Simulation summary

LC-ωPBE-D3(BJ)/SMD//B3LYP-D4 run on the aqueous cleavage of the Si-Cl bond of Si(SiH3)3-Cl (a cluster model of silicon after a halogen's etch) by F⁻, 1 further explicit water, etchant at 1 mol/L, associative path (remark: this method missed its lab check; the change with temperature is unreliable; rough, as its top isn't a saddle; with so few waters the separated reactants lie too high, so the etchant seems too reactive) finished: log10 of the Eyring rate per bond in s⁻¹ (80 °C, 1 mol/L of etchant) = 7.0
r2SCAN+rVV10 run on 4-atom Cu cluster on bare hexagonal La2O3(0001), unreacted with the surface (remark: this method missed its lab check) finished: energy of the heaped or upright form less the flat-lying form = 0.34 eV
transition-state theory on rev-vdW-DF2//r2SCAN+rVV10 run on a-TiO₂ with a surface OH coverage of 4.1 per nm², reaction C4H9S* + H2O → BuSH + OH* at a full inhibitor layer of butanethiol (bound by BuSH + OH* → C4H9S* + H2O; 2.7 per nm²), 1.46 nm² cell, gas at 10 Pa (remark: r2SCAN+rVV10 missed its lab check on layers' densities and losses; one patch of a glass that a learned potential made) finished: Arrhenius activation energy of the reaction from the adsorbed state (250 °C) = 0.51 eV, log10 of the rate constant of the reaction from the adsorbed state in s⁻¹ (250 °C) = 7.6, log10 of the reverse rate constant in s⁻¹ (250 °C) = 6.8, Arrhenius activation energy of desorption of the gaseous product (250 °C) = 0.75 eV, log10 of the rate constant of desorption of the gaseous product in s⁻¹ (250 °C) = 10.1, log10 of the reaction probability per collision (250 °C) = -2.1
a mean-field microkinetic model on rev-vdW-DF2 (worse than guessing on published processes) run on thermal ALD of RuAl on Al-terminated RuAl(100) from Ru(tmm)(CO)3, then Al(CH3)2Cl, then H2, doses: 10 Pa for 2 s then 100 Pa for 10 s then 100 Pa for 10 s, with 5 s purges, tmm: trimethylenemethane (remark: this model missed its lab check; growth from the precursor alone may be false; the model has no sink for the precursor's carbon, so any that stays limits growth; unlimited, CVD-like growth from an endless supply of gas, off the film's composition, with solid C favoured) finished: net Al growth per cycle (400 °C) = 1.9 atoms/nm², net Ru growth per cycle (400 °C) = 0.77 atoms/nm²